Simulation summary

* Ag15MoI2F12 [C2/m]: DFT (r2SCAN) (remark: the magnetic order is undecided) highest magnetic moment on any atom 2.81 μ_B, saturation magnetization 0.11 T, energy by which FM order is favored over the best competing order -10 meV per magnetic atom
* FeSbO4 [I41md]: r²SCAN+U highest magnetic moment on any atom 4.00 μ_B, saturation magnetization 0.00 T, energy by which FM order is favored over the best competing order -102 meV per magnetic atom